Formula & Space group & System & Theory & Result \\
\hline
Ag2MgGeTe4 & I-4 & - & r²SCAN & lowest optical phonon at the zone centre (negative if imaginary) 26.42 cm⁻¹ \\
YMn2Ga2C & P4/mmm & - & HSE & lowest optical phonon at the zone centre (negative if imaginary) 135.8 cm⁻¹ \\
potassium aluminum thallium iodide K$_{2}$AlTlI$_{6}$ & R3 & in the K$_{2}$ScTlI$_{6}$ lattice & r²SCAN & lowest optical phonon at the zone centre (negative if imaginary) 27.89 cm⁻¹; mean electronic relative permittivity 3.721; long-wavelength refractive index (mean over directions) 1.929 \\
Sr2Ca4TeSe5 & C2 & +3.38% shear strain between [100] and [010] & GGA-PBEsol & lowest optical phonon at the zone centre (negative if imaginary) 79.89 cm⁻¹ \\
ZrTe2 & R-3m & +1.2% uniaxial strain along [11-20] & r²SCAN+D3(BJ) & lowest optical phonon at the zone centre (negative if imaginary) 102.1 cm⁻¹ \\
Hf-Pd-Ag-Al compound HfPdAgAl & F$\bar{4}$3m & at 5 GPa & GGA-PBEsol & lowest optical phonon at the zone centre (negative if imaginary) 109.2 cm⁻¹ \\
wurtzite ZnO & - & [1$\bar{1}$00] axis strained by +1%, remaining dimensions unchanged & optB88-vdW & lowest optical phonon at the zone centre (negative if imaginary) 98.57 cm⁻¹ \\
manganese gallium germanide Mn$_{2}$GaGe & Fm$\bar{3}$m & - & PET-OMat-S (machine-learned potential) & lowest optical phonon at the zone centre (negative if imaginary) 144.3 cm⁻¹ \\
magnesium cadmium sulfide MgCd$_{3}$S$_{4}$ & R3m & - & GGA-PBEsol & lowest optical phonon at the zone centre (negative if imaginary) 33.84 cm⁻¹; mean lattice thermal conductivity at 300 K 9.712 W/(m K); lattice thermal conductivity across the c axis at 300 K 11.00 W/(m K); mean lattice thermal conductivity at 300 K with a single isotope of each element 10.07 W/(m K) \\
Ga$_{5}$NP$_{3}$As & Imm2 & - & GFN1-xTB (tight binding) & lowest optical phonon at the zone centre (negative if imaginary) 57.86 cm⁻¹ \\
TaNb3Se2 & P4mm & - & r²SCAN+D3(BJ) & lowest optical phonon at the zone centre (negative if imaginary) 52.45 cm⁻¹ \\
CdZnSe2 & Pmc21 & - & r²SCAN & lowest optical phonon at the zone centre (negative if imaginary) 37.17 cm⁻¹ \\